## YAgOSe (R-3m), (11-20) surface, 5.9 Å film
r2SCAN meta-GGA results
remark: doubtful: the cells may differ in a second way, such as a distortion that only some of them made, so their differences needn't come from the stated change
electron affinity (EA): 3.22 eV

## Ru2Al3 (I4/mmm, No. 139), Li_Ru, 10% Li-doped
r2SCAN meta-GGA results
near-Fermi-level density of states (DOS, window half-width ≈ 0.4 eV): 0.288 states/eV per atom

## K2YSbS4 (P2/m, No. 10)
DD-r2SCANH results
calculated largest spacing between adjacent energy levels near the Fermi level: 2.607 eV
calculated HOMO-LUMO gap: 2.607 eV

## La2SbSe (R-3m, No. 166)
SevenNet-0 (machine-learned potential) results
frequency of the lowest Γ-point optical mode (negative values denote imaginary frequencies): 75.76 cm-1

## Ni2SnTe2 (P63/mmc, No. 194), atomically thin sheet, 2-layer slab
HSE06+D3(BJ) results
calculated energy gap: 0.00 eV

## Sr2MnPt3Si4 (P-4m2), Ga substituting for Si (site 3 of 3), 12.5% Ga
r2SCAN meta-GGA results
near-Fermi-level density of states (DOS, window half-width ≈ 0.4 eV): 0.433 states/eV per atom
spin polarization around the Fermi energy: 0.54 %
net spin magnetization integrated over the cell: 6.514 μ_B
largest local magnetic moment (spin contribution): 3.545 μ_B

## PbCd4Te5 (Imm2, No. 44)
PET-OMat-S (machine-learned potential) results
E_f: -0.40 eV per atom

## Pd5Ag3 (Fmmm, No. 69), (1 1 0) slab, t_film = 11.4 Å
DFT (PBEsol) results
work function: 5.14 eV